Simulation summary

rhombohedral CoPd (10-11) surface (space group #166), thickness t = 9.1 Å | r²SCAN (remark: doubtful: it includes the strain energy of another functional's geometry) | surface energy per unit area 1.59 J/m²
MgLa2Y (space group C2/m), (100) surface, 10.5 Å film | HISS | calculated bandgap 0.00 eV
YAlSi2 (space group P-3m1) | vdW-DF2 | N(E) within ~0.2 eV of EF 0.285 states/eV per atom
Ba2YS3, slab cut parallel to the (010) plane, around 13 Å in thickness, indices relative to the ordered structure's axes, outermost S exchanged for Te | GGA-PBEsol | N(E) within ~0.2 eV of EF 0.382 states/eV per atom
tetragonal Ta3Nb4N7 (space group #139) | r2SCAN+SOC | enthalpy of formation -1.10 eV per atom
SrAu2AgZn2 (space group P-3m1) | r2SCAN+D4 | cell volume per atom 20.4 Å^3/atom
TiGeTe6 (space group C2/m) | r2SCAN+D3(BJ) | cell volume per atom 29.6 Å^3/atom
monoclinic ScBi3Se4TeS (space group #8) | rev-vdW-DF2 | mixing enthalpy with respect to C2/m Bi4Se4TeS and C2/m Sc4Se4TeS 7.289 meV/atom
orthorhombic Pb3ZnSTeSe2 (space group #38) | r²SCAN | cell volume per atom 29.8 Å^3/atom
orthorhombic SrCaPdGa (110) surface (space group #38), thickness t = 10.7 Å | PET-OMat-S (machine-learned potential) | surface energy per unit area 0.55 J/m²
cubic neptunium dihydride (space group #225) | GGA-PBEsol (remark: not the ground state) | length of lattice vector a 5.144 Å | ρ_calc 11.66 g/cc | average nearest-neighbor distance 2.228 Å | minimum interatomic distance 2.228 Å [observed: a = 5.348 Å (cubic, 300 K), density 10.41 g/cm³ (fluorite)]
hexagonal DyAgPb (11-20) surface (space group #186), thickness t = 4.8 Å | GGA-PBEsol | surface energy per unit area 0.95 J/m²
orthorhombic InAl2AsSb2 (010) surface (space group #44), thickness t = 19.4 Å | GGA-PBEsol | E_vac − E_CBM 4.29 eV
In2AlAs2Sb (space group I-4m2), (100) surface, 4.3 Å film | HSE | E_vac − E_CBM 3.49 eV
TiNb4C4 (space group I4/m), Si substituting for C, 1 in 16 | vdW-DF3-opt1 | N(E) within ~0.4 eV of EF 0.445 states/eV per atom
orthorhombic Sr3InAlSi2 (010) surface (space group #44), thickness t = 7.2 Å | r²SCAN | WF 3.29 eV
clinopyroxene CaZnGe2O6 (001) surface, thickness t = 10.5 Å | GGA-PBEsol | surface energy per unit area 0.82 J/m²
Al2TeSe4 (space group I4/m) | r²SCAN | electron band mass 0.72 mₑ
Hf8C2N3 (space group C2/m) | GGA-PBEsol | enthalpy of formation -1.19 eV per atom
tetragonal CaPt7Sb2P2 (space group #139) | r2SCAN+SOC | N(E) within ~0.4 eV of EF 0.351 states/eV per atom
orthorhombic NbCoAl (space group #38), neutral vacant Nb site (Vac_Nb) (next to 5 Al, 7 Co and 4 Nb), simulation box of 36 atoms | vdW-DF-C09 | N(E) within ~0.4 eV of EF 0.938 states/eV per atom
MoGa5 (space group C2/c), Zn substituting for Ga (10-fold site), 1 in 30 | r²SCAN | length of lattice vector a 8.772 Å | lattice constant b 5.069 Å | lattice parameter c 8.971 Å | mean distance between the dopant and its 10 nearest neighbours 2.720 Å | relative change in mean atomic volume -0.515 %
trigonal PtNiCuAl3 (space group #156), neutral Cu on the Pt site (Cu_Pt), simulation box of 36 atoms | GGA-PBEsol | N(E) within ~0.4 eV of EF 0.267 states/eV per atom
tetragonal Hf2Ir (001) surface (space group #139), thickness t = 20.8 Å | MVS | calculated bandgap 0.00 eV
monoclinic SnNi3S2Se2 (space group #5), neutral vacant S site (Vac_S), simulation box of 32 atoms | r2SCAN+SOC | N(E) within ~0.4 eV of EF 0.796 states/eV per atom
In4GaNAs4 (space group I-4), (100) surface, 9.1 Å film | HSE | ionization potential (IP) 5.29 eV
hexagonal perovskite Ba5Nb4O15, Ni-on-Nb substitution (Ni_Nb) (3-fold site), 1 out of 4 | HSE | substitutional energy 10.81 eV
tetragonal TiAg3Zn12 (space group #123) | GGA-PBEsol | N(E) within ~0.4 eV of EF 0.291 states/eV per atom
trigonal Pt5Se8Te2 (space group #156) | DFT-LDA | N(E) within ~0.4 eV of EF 0.335 states/eV per atom
tetragonal Ti3Cu2Ga (110) surface (space group #123), thickness t = 7.9 Å | r²SCAN | surface energy per unit area 1.82 J/m²
monoclinic HfNb2MoC4 (010) surface (space group #12), thickness t = 4.7 Å | optB88-vdW | WF 4.32 eV
rhombohedral LaH2Cl (space group #166), isolated sheet, 3L | PBEsol+D3 | E_vac − E_CBM 3.81 eV